DFT results

a-HfO2/ML-WS2, Hf atom (bonded to 5 O at 2.07 to 2.17 Å and 1 Hf at 3.42 Å; 1.9 Å from the defect's centre; 5.0 Å into the amorphous HfO2 from the interface) at an O vacancy (charge 0; 3.2 Å into the amorphous HfO2 from the interface) in a stack by HSE06 on HSE06+D3(BJ) geometries (remark: one small model of the interface) => ground-state IAO charge of Hf 1.27 e
non-crystalline HfO2 layer over a non-crystalline InGaZnO4 underlayer, Hf atom (bonded to 6 O at 1.98 to 2.29 Å; 2.3 Å from the defect's centre; 0.5 Å into the amorphous HfO2 from the interface) at an O vacancy (charge +2; 0.9 Å into the amorphous InGaZnO4 from the interface) in a stack by HSE06 (remark: one small model of the interface; includes a wider rearrangement of the stack) => ground-state IAO charge of Hf 1.57 e